Simulation summary

| Compound | System | Functional | Distance from the Fe atom to its nearest neighbour, O (charge +6) [Å] | Distance from the Fe atom to its nearest neighbour, O (charge 0) [Å] | Distance from the Fe atom to its nearest neighbour, O (charge -2) [Å] |
|---|---|---|---|---|---|
| ferroelectric lithium tantalate | Fe_i defect | DFT-r2SCAN | 1.85 | 2.11 | 1.85 |